DFT results

Q: What does HSE03 give for Pb<sub>2</sub>GeSn [P3m1] (biaxially strained by -2.4% in the (0001) plane)?
A: The calculated bandgap energy is 0.00 eV.

Task: estimate the PET-OMat-S (machine-learned potential) result for HfAuAl [P-62m].
Answer: Θ<sub>D</sub> (elastic) 279.5 K

Task: estimate the PBEsol result for In3AlSb2As2 [R3m] (+2.4% biaxial strain in the (0001) plane).
Answer: electronic density of states near the Fermi level (within about 0.2 eV) 0.043 states/eV per atom, energy difference ΔE with respect to the unstrained lattice 10.33 meV atom⁻¹ and mean biaxial stress (tension positive) 2.232 GPa

Task: estimate the r2SCAN result for CsNaZrF<sub>6</sub> [P312].
Answer: softest optical mode frequency at q = 0 (negative if unstable) 52.25 cm⁻¹, average high-frequency dielectric constant 1.894, mean long-wavelength refractive index 1.376 and birefringence Δn (n<sub>e</sub> − n<sub>o</sub>) -0.002

Task: estimate the r²SCAN-L result for Ti<sub>6</sub>O [P-31m].
Answer: electronic density of states near the Fermi level (within about 0.2 eV) 0.742 states/eV per atom

Q: What does r²SCAN+rVV10 give for GaGeSbSe<sub>4</sub> [R3m] (at the lattice parameters of ScGeSbSe<sub>4</sub>)?
A: The calculated bandgap energy is 0.00 eV.

Q: What does optB88-vdW give for NaAg<sub>3</sub>HfS<sub>4</sub> [P-43m]?
A: The orientationally averaged effective hole mass (harmonic average) is 0.789 mₑ.

Task: estimate the PBEsol result for CdMg<sub>3</sub>O<sub>4</sub> [P-4m2].
Answer: softest optical mode frequency at q = 0 (negative if unstable) 86.43 cm⁻¹

Q: What does LDA give for Sn2GeSi5 [Cmm2] (remark: doubtful: the gap is so narrow that the bands may be inverted)?
A: The orientationally averaged effective hole mass (harmonic average) is 0.173 mₑ.

Q: What does PBEsol give for Na<sub>5</sub>AuO<sub>2</sub>Te [P4/mmm]?
A: The electron effective mass is 0.83 mₑ.

Q: What does PET-MAD-S 1.6 (machine-learned potential) give for Y<sub>3</sub>Sc<sub>3</sub>CuSi<sub>2</sub> [P-62m]?
A: The softest optical mode frequency at q = 0 (negative if unstable) is 96.23 cm⁻¹.

Task: estimate the LDA (VWN) result for AgLaYAl [F-43m] (at the lattice parameters of MgLaYAl).
Answer: electronic density of states near the Fermi level (within about 0.2 eV) 1.079 states/eV per atom and mean Fermi velocity ⟨v<sub>F</sub>⟩ 2.015 10⁵ m/s